DFT results

Within r2SCAN meta-GGA, SrY2Sc7As2S8 (C2/m) is found to have a cell volume per atom of 20 Å³ per atom. a (102)-oriented defect chalcopyrite CdIn₂Te₄ surface was studied in r2SCAN+rVV10, where its surface energy σ equals 0.5 J/m².